| Formula | Space group | System | Theory | Remark | Substitution energy [eV] |
|---|---|---|---|---|---|
| ordered ScAs0.25Sb0.75 | Cmmm, #65 | Bi_As center, 1 of 4 replaced | r2SCAN | - | 1.4 |
| 1T-HfSe2 | P-3m1 | I substituting for Se, 1 in 18 | HSE06+D3(BJ) | doubtful: it includes the strain energy of another functional's geometry | 0.6 |
| In5N3P2 | Cm, #8 | Sn_In center (site 3 of 5), 1 of 15 replaced | r2SCAN+SOC | doubtful: it includes the strain energy of another functional's geometry | 0.5 |
| Cu2GeS3 | Imm2 | O substituting for S (next to 2 Cu and 2 Ge), 1 in 15 | MACE-MPA-0 (machine-learned potential) | - | -0.9 |
| wurtzite CdSe | P63mc, #186 | Ca_Cd center, 1 of 18 replaced | PBEsol | - | -2.2 |
| MoN | P3m1 | Sc substituting for Mo, 1 in 18 | r2SCAN | - | -3.8 |
| VTa4C5 | I4/mmm, #139 | O_C center (next to 6 Ta), 1 of 25 replaced | PBEsol | doubtful: the cells may differ in a second way, such as a distortion that only some of them made, so their differences needn't come from the stated change | -2.4 |
| InAu3Pd | C2/c, #15 | Hg_In center, 1 of 6 replaced | HSE06 | doubtful: it includes the strain energy of another functional's geometry | 0.9 |
| Ni4MnCe | F-43m, #216 | Er_Ce center, 1 of 4 replaced | PBEsol | - | 0.0 |
| ordered PbSe0.4Te0.6 | Fmmm, #69 | Au_Pb center (next to 5 Se and 1 Te), 1 of 15 replaced | HSE06 | doubtful: it includes the strain energy of another functional's geometry | 2.0 |
| PtNbSi | Pnma, #62 | Ag_Pt center, 1 of 8 replaced | TM | doubtful: it includes the strain energy of another functional's geometry | 2.1 |
| Hf2Ta3VC6 | P3m1 | Sc substituting for Hf (site 2 of 2), 1 in 8 | HSE06 | doubtful: it includes the strain energy of another functional's geometry | 0.2 |